formula	symmetry	case	theory	remark	lowest optical phonon frequency at Γ (imaginary shown as negative) [cm⁻¹]
orthorhombic Nb3W4Mo	Cmm2	-	PET-OMat-S (machine-learned potential)	-	43.13
tetragonal PdCoSi4	P4/mmm	(001) in-plane biaxial strain of +1.5%	PET-OMAD-S (machine-learned potential)	-	142.2
BN	-	sheet, +1% biaxial strain in its plane	r2SCAN	-	831.2
trigonal GaInAsSb	P3m1	-	PET-MAD-S 1.6 (machine-learned potential)	-	47.55
orthorhombic HfZrO4	Pmmn	(001) in-plane biaxial strain of +2%	PBEsol	doubtful	-65.17
B2 RbBr	-	uniaxial strain ∥ [110]: +0.75%	SevenNet-l3i5+D3(BJ) (machine-learned potential)	-	71.58
orthorhombic SnTiO3	Amm2	-	MACE-MPA-0 (machine-learned potential)	-	24.59
hexagonal KLiS2	P6_3/mmc	-	MACE-MPA-0+D3(BJ) (machine-learned potential)	-	26.79
NaGaSe2	I4/mcm	on the lattice of NaGaTe2	PET-OMat-S (machine-learned potential)	-	-73.85
GeCl2	-	2D slab	r2SCAN	-	-48.19
anti-K2NiF4-type Ca4As2O	-	uniaxial strain ∥ [001]: +2%	PBEsol	-	45.31
tetragonal PbZn4S5	I-4m2	-	PET-MAD-S 1.6 (machine-learned potential)	-	-32.86
monoclinic AgAlMo2O8	P2	-	PBE	-	-44.78
SnGeSe4	-	2D slab, in-plane εxx = εyy = -2.4%	PET-OMAD-S (machine-learned potential)	-	63.10
MoSSe	P-6m2	-2.4% biaxial strain in the (0001) plane	PBE+D3(BJ)	-	36.61
hexagonal K6ZnTe4	P6_3mc	-	PET-OMat-S (machine-learned potential)	-	38.70
orthorhombic Al2GaBNSb3	Amm2	-	SevenNet-0 (machine-learned potential)	-	56.91
Hg2SSe	P-4m2	-0.5% uniaxial strain along [001]	PBE	-	12.90
orthorhombic SrPbO2	Pma2	-	PBEsol	-	-115.6
monoclinic TiW	P2_1/m	(001) in-plane biaxial strain of +1.5%, no out-of-plane cell relaxation	PET-MAD-S 1.6 (machine-learned potential)	-	127.6
PdCuAl2	P-3m1	on the lattice of AuCuAl2	PET-OMAD-S (machine-learned potential)	-	125.8
tetragonal SnFCl	P4/nmm	same cell size and shape as PbFCl	PBEsol	-	-84.27
orthorhombic Ti2CuAl	Pmmm	-	PBE	-	154.6
monoclinic Sc5InN6	C2/m	-	PET-MAD-S 1.6+D3(BJ) (machine-learned potential)	-	138.9
tetragonal Pb4Ga	I4/mmm	-	PET-MAD-S 1.6 (machine-learned potential)	-	21.30
In2TeSe	-	2D slab	SevenNet-l3i5 (machine-learned potential)	-	26.81
tetragonal ThNi2Ge2	I4/mmm	(001) in-plane biaxial strain of -0.75%	PBEsol	-	52.51
hexagonal-diamond Ge	P6_3/mmc	-	LDA	-	50.40
tetragonal HfZr4O10	I4/m	(100) in-plane biaxial strain of +1%	SevenNet-l3i5 (machine-learned potential)	-	62.87
orthorhombic MgScB4	Pmmm	-	SevenNet-0 (machine-learned potential)	-	168.2
monoclinic Pt2Pd2GeSi	Cm	-	PET-MAD-S 1.6 (machine-learned potential)	doubtful	46.55
half-Heusler TiNiSi	-	(110) in-plane biaxial strain of -3.6%	LDA	-	315.5